Computed values

Compound & Space group & Theory & Mean distance between the tungsten site and the 6 closest atoms [Å] \\
\hline
Mg$_2$O$_8$SnWZn$_2$ & C2/m, no. 12 & DFT (r2SCAN) & 2.030 \\